Computed values

Al4Sb3As (space group P-43m), vanadium (V, which isn't a vacancy) on Al's site, an ordered alloy
functional: r2SCAN+rVV10
net atomic charge of V from Bader analysis, defect charge state 0: 1.11 e
net atomic charge of V from Bader analysis, defect charge state -1: 0.99 e